First-principles data

compound & space group & method & result & experimental value \\
\hline
tetragonal Cs2NaYBi2 & P-4m2, No. 115 & hybrid DFT (HSE06) & calculated minimum direct band gap 1.57 eV & - \\
cubic KBH4 & Fm-3m, No. 225 & hybrid DFT (HSE06) & calculated minimum direct band gap 6.67 eV & - \\
tetragonal BeSiO3 & I-42d, No. 122 & hybrid DFT (HSE06) & calculated minimum direct band gap 7.48 eV; density 2.77 g/cm^3; energy above the convex hull of competing phases 106 meV/atom & - \\
monoclinic Ra3PdSe5 & P2_1/m, No. 11 & hybrid DFT (HSE06) & calculated minimum direct band gap 1.69 eV & - \\
Na2CO3 & C2/m & PBE0 & calculated minimum direct band gap 6.61 eV; density 2.54 g/cm^3; energy above the convex hull of competing phases -228 meV/atom & density 2.533 g/cm³ (given as specific gravity) \\
rhombohedral SrVI6 & R3, No. 146 & r2SCAN+rVV10 & calculated minimum direct band gap 0.13 eV & - \\
hexagonal BaPbTeO6 & P-6c2, No. 188 & hybrid DFT (HSE06) & calculated minimum direct band gap 3.47 eV & - \\
orthorhombic Na2NiO2 & Cmc2_1, No. 36 & DFT (PBEsol) & calculated minimum direct band gap 1.21 eV & - \\